Relaxed structures from a DFT study of a neutral Mg atom on In's site in clean InP(110)

They can include metastable forms and reference structures, such as a clean host or a free molecule. Learned potentials proposed many of the starting structures, and made any amorphous part.

A slab (H12In53MgP54, net moment 1 μB), relaxed in r2SCAN+rVV10 with the first 24 atoms held:
120
Lattice="12.4857 0 0 0 11.7716 0 0 0 30" pbc="T T F"
H 0 1.01 6
H 4.162 1.01 6
H 8.324 1.01 6
H 0 6.896 6
H 4.162 6.896 6
H 8.324 6.896 6
H 2.081 3.589 6.261
H 6.243 3.589 6.261
H 10.405 3.589 6.261
H 2.081 9.475 6.261
H 6.243 9.475 6.261
H 10.405 9.475 6.261
In 0 0 7.429
In 4.162 0 7.429
In 8.324 0 7.429
P 2.081 4.414 7.429
P 6.243 4.414 7.429
P 10.405 4.414 7.429
In 0 5.886 7.429
In 4.162 5.886 7.429
In 8.324 5.886 7.429
P 2.081 10.3 7.429
P 6.243 10.3 7.429
P 10.405 10.3 7.429
P 0 1.383 9.541
P 4.161 1.381 9.542
P 8.324 1.382 9.542
In 2.081 2.855 9.466
In 6.242 2.853 9.463
In 10.405 2.854 9.465
P 0 7.267 9.543
P 4.162 7.268 9.542
P 8.324 7.269 9.54
In 2.081 8.74 9.465
In 6.242 8.74 9.466
In 10.405 8.74 9.464
P 2.081 4.317 11.566
P 6.243 4.317 11.56
P 10.404 4.317 11.565
In 0 5.787 11.608
In 4.162 5.789 11.608
In 8.324 5.788 11.603
P 2.08 10.202 11.563
P 6.242 10.203 11.565
P 10.406 10.203 11.562
In 0.001 11.674 11.605
In 4.161 11.673 11.607
In 8.324 11.673 11.606
In 6.242 2.849 13.648
P 0.001 1.383 13.671
P 4.161 1.38 13.675
P 8.324 1.38 13.674
In 2.082 2.854 13.66
In 10.404 2.852 13.657
P 0 7.264 13.678
P 4.162 7.266 13.677
P 8.324 7.269 13.669
In 2.08 8.736 13.655
In 6.241 8.738 13.657
In 10.407 8.737 13.653
P 6.242 4.319 15.733
P 10.404 4.318 15.749
In 8.323 5.789 15.737
P 2.079 10.202 15.744
P 6.242 10.204 15.748
P 10.408 10.205 15.742
In 0.002 11.678 15.742
In 4.159 11.674 15.747
In 8.325 11.673 15.746
P 2.082 4.317 15.754
In 0.001 5.789 15.754
In 4.16 5.792 15.753
P 0.004 1.39 17.809
P 4.159 1.381 17.82
P 8.324 1.382 17.818
In 6.241 2.851 17.82
In 10.406 2.856 17.845
P 0.001 7.266 17.828
P 4.16 7.265 17.827
P 8.322 7.279 17.801
In 2.083 8.742 17.841
In 6.233 8.745 17.846
In 10.41 8.742 17.835
In 2.085 2.866 17.859
P 6.237 4.331 19.893
P 10.408 4.304 19.946
In 0.01 5.787 19.896
In 4.147 5.818 19.921
In 8.333 5.789 19.85
P 2.075 10.189 19.938
P 6.238 10.188 19.949
P 10.409 10.195 19.928
In 0.001 11.681 19.866
In 4.155 11.674 19.885
In 8.32 11.668 19.877
P 2.087 4.303 19.963
P 8.335 7.314 21.92
P 0.013 1.389 21.954
P 4.148 1.4 21.98
P 8.32 1.387 21.974
In 6.236 2.853 21.99
P 4.165 7.231 22.033
P 0.011 7.251 22.004
In 10.413 2.845 22.082
In 2.077 2.904 22.149
In 2.106 8.73 22.074
In 6.203 8.733 22.092
In 10.439 8.758 22.07
In 8.49 5.455 23.585
In 0.009 11.279 23.624
In 4.162 11.269 23.634
In 8.324 11.253 23.626
In 0.021 5.35 23.683
Mg 3.872 5.509 23.807
P 6.201 4.508 23.94
P 10.412 4.113 24.328
P 2.082 10.034 24.291
P 6.242 10.034 24.306
P 10.414 10.037 24.292
P 1.998 4.057 24.402

A slab (H12In53MgP54, net moment 0.9 μB), relaxed in r2SCAN+rVV10 with the first 24 atoms held:
120
Lattice="12.4857 0 0 0 11.7716 0 0 0 30" pbc="T T F"
H 0 1.01 6
H 4.162 1.01 6
H 8.324 1.01 6
H 0 6.896 6
H 4.162 6.896 6
H 8.324 6.896 6
H 2.081 3.589 6.261
H 6.243 3.589 6.261
H 10.405 3.589 6.261
H 2.081 9.475 6.261
H 6.243 9.475 6.261
H 10.405 9.475 6.261
In 0 0 7.429
In 4.162 0 7.429
In 8.324 0 7.429
P 2.081 4.414 7.429
P 6.243 4.414 7.429
P 10.405 4.414 7.429
In 0 5.886 7.429
In 4.162 5.886 7.429
In 8.324 5.886 7.429
P 2.081 10.3 7.429
P 6.243 10.3 7.429
P 10.405 10.3 7.429
P 0 1.383 9.541
P 4.162 1.383 9.541
P 8.324 1.383 9.541
In 2.081 2.856 9.467
In 6.243 2.855 9.466
In 10.405 2.855 9.466
P 0 7.268 9.54
P 4.162 7.268 9.54
P 8.324 7.269 9.54
In 2.081 8.741 9.466
In 6.243 8.741 9.466
In 10.405 8.741 9.466
P 2.081 4.318 11.566
P 6.243 4.319 11.563
P 10.405 4.319 11.563
In 0.001 5.79 11.607
In 4.161 5.79 11.607
In 8.324 5.791 11.607
P 2.081 10.206 11.562
P 6.242 10.206 11.563
P 10.405 10.206 11.563
In 0 11.678 11.609
In 4.162 11.678 11.609
In 8.324 11.677 11.608
P 0 1.385 13.675
P 4.162 1.385 13.675
P 8.324 1.386 13.672
In 2.081 2.858 13.666
In 6.242 2.858 13.66
In 10.406 2.858 13.66
P 0 7.271 13.671
P 4.161 7.271 13.671
P 8.324 7.273 13.671
In 2.081 8.744 13.659
In 6.242 8.744 13.66
In 10.406 8.744 13.66
P 6.241 4.326 15.745
P 10.406 4.326 15.745
In 0.004 5.799 15.75
In 4.158 5.799 15.75
In 8.324 5.797 15.747
P 2.081 10.214 15.742
P 6.241 10.214 15.744
P 10.406 10.214 15.744
P 2.081 4.321 15.753
In 0.002 11.691 15.76
In 4.16 11.691 15.76
In 8.324 11.686 15.752
P 0.008 1.403 17.821
P 4.154 1.403 17.821
P 8.324 1.4 17.813
P 0 7.285 17.81
P 4.162 7.285 17.81
P 8.324 7.283 17.808
In 6.241 8.757 17.848
In 10.406 8.757 17.848
In 2.081 2.903 17.895
In 6.238 2.872 17.854
In 10.41 2.872 17.854
In 2.081 8.762 17.85
P 6.237 4.324 19.939
P 10.41 4.324 19.939
In 0.029 5.791 19.871
In 4.132 5.791 19.871
In 8.324 5.798 19.872
P 2.081 10.223 19.928
P 6.238 10.214 19.931
P 10.409 10.214 19.931
In -0.001 11.722 19.914
In 4.163 11.722 19.914
In 8.324 11.695 19.883
P 2.081 4.3 20.001
P 0 7.3 21.945
P 4.162 7.3 21.944
P 8.324 7.302 21.946
P 0.042 1.442 21.974
P 4.119 1.442 21.974
P 8.324 1.416 21.962
In 6.218 2.86 22.091
In 10.429 2.861 22.091
In 2.081 8.774 22.078
In 6.238 8.769 22.082
In 10.409 8.769 22.082
Mg 2.081 2.922 22.191
In 0.041 5.429 23.649
In 4.12 5.429 23.649
In 8.323 5.408 23.615
In 4.174 11.316 23.603
In 8.324 11.292 23.624
In 12.473 11.316 23.603
P 6.234 4.207 24.269
P 10.413 4.207 24.27
P 2.081 10.086 24.269
P 6.242 10.062 24.29
P 10.406 10.062 24.29
P 2.081 4.249 24.377

A slab (H12In53MgP54, net moment 0.7 μB), relaxed in r2SCAN+rVV10 with the first 24 atoms held:
120
Lattice="12.4857 0 0 0 11.7716 0 0 0 30" pbc="T T F"
H 0 1.01 6
H 4.162 1.01 6
H 8.324 1.01 6
H 0 6.896 6
H 4.162 6.896 6
H 8.324 6.896 6
H 2.081 3.589 6.261
H 6.243 3.589 6.261
H 10.405 3.589 6.261
H 2.081 9.475 6.261
H 6.243 9.475 6.261
H 10.405 9.475 6.261
In 0 0 7.429
In 4.162 0 7.429
In 8.324 0 7.429
P 2.081 4.414 7.429
P 6.243 4.414 7.429
P 10.405 4.414 7.429
In 0 5.886 7.429
In 4.162 5.886 7.429
In 8.324 5.886 7.429
P 2.081 10.3 7.429
P 6.243 10.3 7.429
P 10.405 10.3 7.429
P 0 1.383 9.54
P 4.162 1.383 9.54
P 8.324 1.383 9.54
In 2.081 2.856 9.467
In 6.243 2.856 9.467
In 10.405 2.857 9.467
P 0 7.269 9.541
P 4.162 7.269 9.539
P 8.324 7.269 9.541
In 2.081 8.742 9.467
In 6.243 8.742 9.467
In 10.405 8.742 9.467
P 2.081 4.319 11.564
P 6.243 4.318 11.564
P 10.405 4.322 11.563
In 0.002 5.793 11.61
In 4.162 5.791 11.606
In 8.322 5.793 11.61
P 2.081 10.206 11.563
P 6.243 10.206 11.563
P 10.405 10.205 11.564
In 0 11.678 11.608
In 4.162 11.679 11.609
In 8.324 11.678 11.609
P 0 1.389 13.671
P 4.162 1.388 13.673
P 8.324 1.39 13.671
In 2.083 2.864 13.667
In 6.242 2.864 13.667
In 10.405 2.863 13.661
P 0.003 7.271 13.676
P 4.162 7.269 13.667
P 8.322 7.271 13.675
In 2.085 8.745 13.662
In 6.24 8.745 13.662
In 10.405 8.74 13.659
P 10.405 4.33 15.746
P 2.079 10.218 15.743
P 6.246 10.218 15.743
P 10.405 10.208 15.744
In 8.327 11.686 15.747
In 12.483 11.685 15.746
P 2.09 4.328 15.751
P 6.235 4.327 15.751
In 0.008 5.798 15.758
In 4.163 5.83 15.774
In 8.316 5.799 15.758
In 4.163 11.689 15.754
P 0 1.397 17.807
P 4.163 1.405 17.812
P 8.325 1.397 17.807
P 0.009 7.288 17.818
P 4.162 7.271 17.839
P 8.316 7.288 17.818
In 2.112 8.747 17.842
In 6.213 8.746 17.842
In 10.405 8.747 17.847
In 2.077 2.888 17.876
In 6.248 2.888 17.877
In 10.405 2.873 17.851
P 2.111 4.346 19.934
P 6.215 4.346 19.935
P 10.406 4.34 19.93
In 0.03 5.788 19.878
Mg 4.163 5.825 19.89
In 8.296 5.788 19.877
P 2.082 10.206 19.939
P 6.243 10.206 19.939
P 10.406 10.209 19.933
In 0.006 11.692 19.874
In 4.163 11.696 19.878
In 8.321 11.691 19.874
P 4.163 7.312 21.94
P -0.001 1.413 21.957
P 4.163 1.425 21.956
P 8.327 1.412 21.957
In 2.075 2.906 22.049
In 6.251 2.906 22.049
P 0.008 7.307 21.957
P 8.317 7.307 21.957
In 10.406 2.89 22.069
In 2.103 8.772 22.11
In 6.223 8.772 22.11
In 10.406 8.766 22.084
In 0.009 5.416 23.623
In 8.319 5.416 23.623
In 4.165 5.455 23.604
In 4.164 11.323 23.636
In 8.329 11.309 23.634
In 12.484 11.309 23.634
P 2.093 4.188 24.272
P 6.235 4.187 24.273
P 10.407 4.185 24.278
P 2.081 10.096 24.308
P 6.247 10.096 24.308
P 10.406 10.068 24.291

A slab (H12In53MgP54, net moment 0.4 μB), relaxed in r2SCAN+rVV10 with the first 24 atoms held:
120
Lattice="12.4857 0 0 0 11.7716 0 0 0 30" pbc="T T F"
H 0 1.01 6
H 4.162 1.01 6
H 8.324 1.01 6
H 0 6.896 6
H 4.162 6.896 6
H 8.324 6.896 6
H 2.081 3.589 6.261
H 6.243 3.589 6.261
H 10.405 3.589 6.261
H 2.081 9.475 6.261
H 6.243 9.475 6.261
H 10.405 9.475 6.261
In 0 0 7.429
In 4.162 0 7.429
In 8.324 0 7.429
P 2.081 4.414 7.429
P 6.243 4.414 7.429
P 10.405 4.414 7.429
In 0 5.886 7.429
In 4.162 5.886 7.429
In 8.324 5.886 7.429
P 2.081 10.3 7.429
P 6.243 10.3 7.429
P 10.405 10.3 7.429
P 0 1.381 9.541
P 4.162 1.381 9.541
P 8.324 1.385 9.54
In 2.081 2.856 9.465
In 6.241 2.857 9.468
In 10.407 2.857 9.468
P 0 7.269 9.54
P 4.162 7.269 9.54
P 8.324 7.268 9.541
In 2.081 8.743 9.468
In 6.243 8.743 9.468
In 10.405 8.743 9.468
P 2.081 4.317 11.558
P 6.241 4.318 11.565
P 10.408 4.318 11.566
In 0.004 5.793 11.61
In 4.159 5.793 11.61
In 8.324 5.787 11.607
P 2.081 10.208 11.563
P 6.244 10.21 11.562
P 10.405 10.21 11.562
In 0.002 11.683 11.616
In 4.161 11.683 11.616
In 8.324 11.683 11.61
P 0.008 1.387 13.678
P 4.155 1.387 13.678
P 8.325 1.39 13.676
In 2.082 2.887 13.681
In 6.236 2.858 13.667
In 10.413 2.859 13.667
P 4.165 7.278 13.67
P 8.324 7.267 13.671
P 12.484 7.278 13.67
In 2.082 8.749 13.663
In 6.246 8.744 13.655
In 10.402 8.744 13.655
P 6.237 4.331 15.749
P 10.413 4.331 15.749
In 0.031 5.789 15.741
In 4.133 5.788 15.74
In 8.325 5.791 15.749
P 2.082 10.222 15.742
P 6.245 10.21 15.739
P 10.405 10.209 15.739
P 2.082 4.312 15.767
In 4.171 11.702 15.777
In 8.325 11.686 15.754
In 12.479 11.701 15.777
P 0.031 1.418 17.809
P 4.133 1.418 17.809
P 8.325 1.409 17.809
In 6.217 2.848 17.842
In 10.434 2.848 17.843
Mg 2.083 2.881 17.85
P 0.004 7.282 17.811
P 4.161 7.282 17.811
P 8.325 7.288 17.809
In 2.082 8.764 17.841
In 6.239 8.758 17.843
In 10.412 8.757 17.844
In 4.169 11.714 19.848
In 12.483 11.714 19.848
P 2.083 4.317 19.917
P 6.237 4.335 19.922
P 10.414 4.335 19.922
In 0.034 5.805 19.886
In 4.132 5.805 19.886
In 8.326 5.805 19.871
P 2.083 10.222 19.933
P 6.245 10.211 19.939
P 10.407 10.211 19.939
In 8.326 11.696 19.867
P 8.326 1.427 21.949
P 0.012 1.428 21.95
P 4.155 1.428 21.951
P -0.001 7.312 21.969
P 4.168 7.311 21.969
P 8.326 7.3 21.962
In 2.084 2.935 22.067
In 6.239 2.898 22.068
In 10.414 2.897 22.068
In 2.083 8.784 22.08
In 6.248 8.78 22.089
In 10.404 8.78 22.089
In 0.011 5.425 23.638
In 4.158 5.425 23.639
In 8.327 5.413 23.63
In 0.004 11.321 23.62
In 4.165 11.321 23.62
In 8.327 11.32 23.625
P 2.084 4.187 24.315
P 6.243 4.183 24.287
P 10.411 4.183 24.287
P 2.084 10.087 24.289
P 6.246 10.088 24.292
P 10.407 10.088 24.292

A slab (H12In53MgP54), relaxed in r2SCAN+rVV10 with the first 24 atoms held:
120
Lattice="12.4857 0 0 0 11.7716 0 0 0 30" pbc="T T F"
H 0 1.01 6
H 4.162 1.01 6
H 8.324 1.01 6
H 0 6.896 6
H 4.162 6.896 6
H 8.324 6.896 6
H 2.081 3.589 6.261
H 6.243 3.589 6.261
H 10.405 3.589 6.261
H 2.081 9.475 6.261
H 6.243 9.475 6.261
H 10.405 9.475 6.261
In 0 0 7.429
In 4.162 0 7.429
In 8.324 0 7.429
P 2.081 4.414 7.429
P 6.243 4.414 7.429
P 10.405 4.414 7.429
In 0 5.886 7.429
In 4.162 5.886 7.429
In 8.324 5.886 7.429
P 2.081 10.3 7.429
P 6.243 10.3 7.429
P 10.405 10.3 7.429
P 0.006 1.38 9.541
P 4.156 1.38 9.541
P 8.324 1.385 9.541
In 2.081 2.88 9.484
In 6.235 2.855 9.47
In 10.413 2.855 9.47
P 4.166 7.273 9.538
P 8.324 7.265 9.542
P 12.482 7.274 9.538
In 2.081 8.744 9.469
In 6.245 8.741 9.465
In 10.403 8.741 9.465
P 2.081 4.302 11.58
P 6.236 4.322 11.566
P 10.413 4.322 11.566
In 0.032 5.779 11.595
In 4.131 5.779 11.596
In 8.324 5.78 11.605
P 2.082 10.215 11.56
P 6.244 10.204 11.559
P 10.405 10.204 11.558
In 4.169 11.695 11.63
In 8.325 11.679 11.609
In 12.481 11.695 11.63
P 0.031 1.406 13.667
P 4.133 1.406 13.667
P 8.325 1.398 13.668
In 6.216 2.834 13.651
In 10.434 2.834 13.651
Mg 2.082 2.869 13.656
P 0.003 7.268 13.668
P 4.161 7.268 13.668
P 8.325 7.273 13.667
In 2.082 8.749 13.651
In 6.238 8.743 13.652
In 10.411 8.743 13.652
P 2.082 4.318 15.719
P 6.236 4.335 15.731
P 10.414 4.335 15.731
In 8.325 5.794 15.738
P 2.082 10.224 15.738
P 6.245 10.213 15.742
P 10.406 10.213 15.742
In 4.17 11.705 15.711
In 8.326 11.689 15.733
In 12.481 11.705 15.712
In 0.032 5.794 15.751
In 4.133 5.793 15.751
P 0.009 1.406 17.801
P 4.156 1.406 17.801
P 8.326 1.408 17.803
In 2.083 2.909 17.819
In 6.238 2.879 17.826
In 10.414 2.879 17.826
P -0.001 7.298 17.812
P 4.167 7.298 17.812
P 8.325 7.286 17.808
In 2.083 8.77 17.832
In 6.247 8.765 17.84
In 10.404 8.765 17.841
P 2.083 4.328 19.944
P 6.242 4.33 19.929
P 10.41 4.33 19.929
In 0.006 5.817 19.871
In 4.16 5.818 19.871
In 8.326 5.811 19.87
P 2.083 10.22 19.933
P 6.246 10.222 19.935
P 10.407 10.222 19.935
In 0.004 11.709 19.865
In 4.163 11.709 19.865
In 8.326 11.707 19.868
P 0.003 1.42 21.963
P 4.164 1.42 21.963
P 8.326 1.423 21.962
P 0.002 7.306 21.964
P 4.165 7.306 21.965
P 8.326 7.305 21.96
In 2.083 2.896 22.089
In 6.244 2.896 22.078
In 10.409 2.896 22.078
In 2.083 8.781 22.079
In 6.246 8.781 22.08
In 10.407 8.781 22.08
In 0.005 5.421 23.634
In 4.164 5.421 23.635
In 8.327 5.42 23.63
In 0.002 11.305 23.631
In 4.166 11.305 23.631
In 8.327 11.308 23.63
P 2.084 4.186 24.306
P 6.246 4.185 24.295
P 10.408 4.185 24.295
P 2.084 10.071 24.296
P 6.247 10.07 24.296
P 10.406 10.07 24.296
